Formula  Symmetry  Functional  Total magnetic moment per atom [μ_B/atom]
Cs5Al2F11  P4mm  r2SCAN  0.00